Calculated properties

With DFT-r2SCAN, we obtain for MgBePbGeAs4 (C2) (remark: doubtful) a conduction-band effective mass of 0.18 m_0.
Calculations on monoclinic LuNbO$_4$ (P2/c) with B3LYP yield a calculated smallest direct gap of 5.519 eV.
With SevenNet-l3i5 (machine-learned potential), we obtain for hexagonal ZrTiCrC (P-6m2) (remark: doubtful: it relaxed to a cell whose proportions differ from the given one's by over 8%; without LO-TO splitting) a highest Γ-point phonon frequency of 560 cm-1.
Calculations on trigonal In$_5$GaSb$_5$As (P3m1) (+0.75% biaxial strain parallel to (0001)) with DFT-PBEsol yield a mean atomic volume of 32.9 Å³/atom.
Calculations on orthorhombic Ta$_3$Co (Cmmm) (at a pressure of 8 GPa) with DFT-HSE06 yield a calculated energy band gap of 0.00 eV.
Calculations on rhombohedral In$_2$Sn$_5$ (R-3m) with DFT-r2SCAN yield an a-axis lattice constant of 5.232 Å, a lattice parameter c of 24.17 Å, a ρ$_{calc}$ of 7.157 g/cm3 and a mean nearest-neighbour (NN) spacing of 3.211 Å.
Calculations on MnAu3Cd (P21/m) with DFT-r2SCAN yield an E$_{form}$ of -0.24 eV/atom.
With mBEEF, we obtain for tetragonal HfIr$_5$Al$_4$ (P4/mmm) (+2.25% strain along [001], no Poisson relaxation) a calculated energy band gap of 0.00 eV.